DFT results

[HSE06-D3(BJ)//r²SCAN+rVV10] OH-terminated SiO2(101) (α-cristobalite, single silanols, 4.9 OH nm⁻²), etch step (*O)SiF3 + FNO(g) → *ONO + SiF4(g) (FNO breaking the last Si-O back bond; once the site has reacted with 2 HF), in-plane cell area of 1.63 nm² (remark: r2SCAN+rVV10 missed its lab check on barriers; a lower path may exist; the saddle may be that of another motion): activation barrier (from the adsorbed state) = 0.64 eV, transition-state energy (relative to the separated reactants) = 0.21 eV, reverse barrier (from the adsorbed products) = 0.39 eV